{"formula": "amorphous indium gallium zinc oxide with an atomic ratio of In:Ga:Zn = 5:1:3", "case": "O atom (of a hydroxyl; neighbours Zn at 2.04 Å (which has 4 O), Zn at 2.11 Å (4 O), In at 2.30 Å (5 O); H at 0.991 Å; 0.99 Å from the defect) at an O vacancy holding two H (charge +2; as one H on metal and a hydroxyl; the missing O was bonded to 2 In and 1 Zn; nearest metals In at 2.0 Å, In at 2.1 Å, Zn at 2.3 Å, In at 3.2 Å and Zn at 3.3 Å)", "xc": "HSE06 on r2SCAN geometries", "remark": "such values missed their lab check; a learned potential made the glass", "oxygen-17 quadrupolar coupling C_Q [MHz]": -4.35, "electric field gradient asymmetry parameter": 0.44}
{"formula": "amorphous In-Ga-Zn oxide (In:Ga:Zn = 2:1:1)", "case": "O atom (bonded to 3 In and 1 Zn; 2.69 Å from the defect) at interstitial H (charge -1; as H on metal; nearest metals Zn at 1.7 Å, Zn at 1.7 Å, In at 2.5 Å, Ga at 3.0 Å and Zn at 3.2 Å)", "xc": "LAK on r2SCAN geometries", "remark": "such values missed their lab check; a learned potential made the glass; usually not the lowest form at this charge", "oxygen-17 quadrupolar coupling C_Q [MHz]": 1.04}
{"formula": "amorphous indium gallium zinc oxide with an atomic ratio of In:Ga:Zn = 3:1:2", "case": "O atom (bonded to 4 Zn; 2.91 Å from the defect) at an O vacancy holding one H (charge +1; as H on metal; the missing O was bonded to 2 In and 2 Zn; nearest metals Zn at 1.9 Å, In at 2.1 Å, In at 2.9 Å, Zn at 3.1 Å and Ga at 3.1 Å)", "xc": "HSE06 on r2SCAN geometries", "remark": "such values missed their lab check; a learned potential made the glass", "oxygen-17 quadrupolar coupling C_Q [MHz]": 0.97}
{"formula": "a-InGaZnO4", "case": "O atom (bonded to 2 In and 1 Zn; 2.72 Å from the defect) at interstitial H (charge -1; as H on metal; nearest metals Zn at 1.7 Å, Ga at 1.9 Å, In at 3.0 Å, In at 3.3 Å and Zn at 3.4 Å)", "xc": "LAK on r2SCAN geometries", "remark": "such values missed their lab check; a learned potential made the glass; usually not the lowest form at this charge", "oxygen-17 quadrupolar coupling C_Q [MHz]": 4.24}
{"formula": "a-Ga2O3", "case": "O atom (bonded to 3 Ga at 1.85 to 2.16 Å), undefected host, quenched structure no. 1", "xc": "DFT (r2SCAN)", "remark": "such values missed their lab check; a learned potential made the glass", "oxygen-17 quadrupolar coupling C_Q [MHz]": -4.75, "electric field gradient asymmetry parameter": 0.54}
{"formula": "amorphous indium gallium zinc oxide with an atomic ratio of In:Ga:Zn = 1:1:2", "case": "O atom (bonded to 1 In, 1 Ga and 2 Zn at 1.84 to 2.32 Å), undefected host, quenched structure no. 6", "xc": "r2SCAN with semicore states", "remark": "such values missed their lab check; a learned potential made the glass", "oxygen-17 quadrupolar coupling C_Q [MHz]": 1.92}
{"formula": "In-Ga-O in the amorphous phase (In:Ga at. ratio 3:1)", "case": "O atom (bonded to 3 In and 1 Ga; 2.68 Å from the defect) at interstitial H (charge +1; as a hydroxyl; nearest metals In at 2.4 Å, Ga at 2.7 Å, In at 2.7 Å, In at 2.8 Å and In at 2.9 Å)", "xc": "HSE06 on r2SCAN geometries", "remark": "such values missed their lab check; a learned potential made the glass", "oxygen-17 quadrupolar coupling C_Q [MHz]": -2.42}
{"formula": "In-Ga-O in the amorphous phase (In:Ga at. ratio 2:1)", "case": "O atom (bonded to 3 In and 1 Ga; 2.72 Å from the defect) at an O vacancy holding two H (charge 0; as two H on metals; the missing O was bonded to 4 In; nearest metals In at 2.1 Å, In at 2.2 Å, In at 2.6 Å, In at 2.6 Å and In at 3.5 Å)", "xc": "HSE06 on r2SCAN geometries", "remark": "such values missed their lab check; a learned potential made the glass", "oxygen-17 quadrupolar coupling C_Q [MHz]": -2.10}
{"formula": "amorphous indium gallium zinc oxide with an atomic ratio of In:Ga:Zn = 1:4:1", "case": "O atom (bonded to 1 In and 2 Ga; 3.58 Å from the defect) at interstitial H (charge +1; as a hydroxyl; nearest metals Ga at 2.4 Å, Ga at 2.5 Å, Ga at 2.6 Å, Ga at 2.6 Å and In at 2.7 Å)", "xc": "DFT (r2SCAN)", "remark": "such values missed their lab check; a learned potential made the glass", "oxygen-17 quadrupolar coupling C_Q [MHz]": 3.56, "electric field gradient asymmetry parameter": 0.50}
{"formula": "amorphous indium gallium zinc oxide with an atomic ratio of In:Ga:Zn = 2:1:2", "case": "O atom (bonded to 3 In and 1 Ga; 2.85 Å from the defect) at an O vacancy (charge 0; the missing O was bonded to 2 In, 1 Ga and 1 Zn; nearest metals Zn at 1.5 Å, In at 1.9 Å, Ga at 2.5 Å, In at 2.6 Å and Zn at 3.1 Å)", "xc": "LAK on r2SCAN geometries", "remark": "such values missed their lab check; a learned potential made the glass", "oxygen-17 quadrupolar coupling C_Q [MHz]": -1.57}
{"formula": "amorphous In-Zn oxide (In:Zn = 1:1)", "case": "O atom (bonded to 2 In and 2 Zn; 3.19 Å from the defect) at interstitial H (charge -1; as a hydroxyl; nearest metals Zn at 2.5 Å, Zn at 2.5 Å, Zn at 2.6 Å, In at 2.6 Å and In at 2.6 Å)", "xc": "HSE06 on r2SCAN geometries", "remark": "such values missed their lab check; a learned potential made the glass; metals trap two of the electrons, and in HSE06 such forms are almost never as stable as charge +1", "oxygen-17 quadrupolar coupling C_Q [MHz]": -1.22}
{"formula": "amorphous indium gallium zinc oxide with an atomic ratio of In:Ga:Zn = 2:2:1", "case": "O atom (bonded to 2 In and 1 Ga at 1.83 to 2.17 Å), undefected host, quenched structure no. 6", "xc": "LAK on r2SCAN geometries", "remark": "such values missed their lab check; a learned potential made the glass", "oxygen-17 quadrupolar coupling C_Q [MHz]": 4.54}
{"formula": "amorphous indium gallium zinc oxide with an atomic ratio of In:Ga:Zn = 2:1:3", "case": "O atom (bonded to 3 In and 1 Ga; to 2 In and 1 Ga without the defect; 2.34 Å from the defect) at an O vacancy holding two H (charge +2; as one H on metal and a hydroxyl; the missing O was bonded to 1 In and 3 Zn; nearest metals Zn at 1.7 Å, Zn at 2.2 Å, Zn at 2.2 Å, In at 2.5 Å and Zn at 3.0 Å)", "xc": "DFT (r2SCAN)", "remark": "such values missed their lab check; a learned potential made the glass", "oxygen-17 quadrupolar coupling C_Q [MHz]": 2.76, "electric field gradient asymmetry parameter": 0.89}
{"formula": "amorphous indium gallium zinc oxide with an atomic ratio of In:Ga:Zn = 3:1:1", "case": "O atom (bonded to 2 In and 2 Zn; 3.07 Å from the defect) at an O vacancy holding one H (charge +1; as H on metal; the missing O was bonded to 2 In, 1 Ga and 1 Zn; nearest metals Ga at 1.9 Å, In at 2.4 Å, In at 2.5 Å, Zn at 2.6 Å and In at 3.4 Å)", "xc": "DFT (r2SCAN)", "remark": "such values missed their lab check; a learned potential made the glass", "oxygen-17 quadrupolar coupling C_Q [MHz]": -2.59, "electric field gradient asymmetry parameter": 0.66}
{"formula": "amorphous indium gallium zinc oxide with an atomic ratio of In:Ga:Zn = 1:3:2", "case": "O atom (bonded to 1 In and 2 Ga; 2.86 Å from the defect) at an O vacancy (charge +2; the missing O was bonded to 2 In, 1 Ga and 1 Zn; nearest metals Ga at 2.1 Å, In at 2.3 Å, Zn at 2.5 Å, In at 2.7 Å and Ga at 3.6 Å)", "xc": "DFT (r2SCAN)", "remark": "such values missed their lab check; a learned potential made the glass; includes a lasting rearrangement of the glass", "oxygen-17 quadrupolar coupling C_Q [MHz]": 4.78, "electric field gradient asymmetry parameter": 0.35}